Computed values

DFT (LDA) predicts that As₂Ga₂In₂PSb (Pm) (remark: doubtful: it includes the strain energy of another functional's geometry) has an energy of mixing from Ga4PAs2Sb and In4PAs2Sb in the Pm structure of 18.04 meV/atom.